Calculated properties

crystal  symmetry  system  method  remark  isotropic ¹⁷⁷Hf hyperfine coupling a [MHz]  axial ¹⁷⁷Hf hyperfine coupling b (A∥ = a + 2b) [MHz]
monoclinic HfO2  P21/c  Mo_{Hf}, charge -2, spin 1, about C1 symmetry, nucleus: Hf with 7 O at 1.99 to 2.28 Å, 3.93 Å from the atom with the most spin  DD-PBE0 on HSE06 geometries  hardly checked against measurements for such a metal; this charge is never the stable one; the isotropic part lacks core polarization  4.76  0.31